Calculated properties

Q: What does r2SCAN+rVV10 give for a single Ta adatom on the Ir(110) surface (remark: this method missed its lab check on metal adatoms; the program warned about an electronic state; the slab's magnetism may be an artefact)?
A: The adatom adsorption energy, E_ads = E(slab+atom) − E(slab) − E(atom) is -9.363 eV.

Q: What does RPBE give for an isolated Ag adatom on Pt(111) under 1.5% biaxial compressive strain (remark: the same calculation in r2SCAN+rVV10 missed its lab check on metal adatoms)?
A: The adatom adsorption energy, E_ads = E(slab+atom) − E(slab) − E(atom) is -2.057 eV.

Q: What does rev-vdW-DF2 give for a single Mg adatom on TiN(111), with a full layer of O in the places of the next N (remark: the same calculation in r2SCAN+rVV10 missed its lab check on metal adatoms; an idealized termination)?
A: The adatom adsorption energy, E_ads = E(slab+atom) − E(slab) − E(atom) is -2.517 eV.

Q: What does r2SCAN+rVV10 give for a single O adatom on monolayer 1T-PtSe2 (remark: not checked against measurements)?
A: The adatom adsorption energy, E_ads = E(slab+atom) − E(slab) − E(atom) is -2.863 eV.